First-principles data

* Pd10Pb2BiSb (space group #139): OFR2 (remark: doubtful: it includes the strain energy of another functional's geometry) ΔH_mix relative to Pd5PbSb (P4/mmm) and Pd5PbBi (P4/mmm) 5.525 meV/atom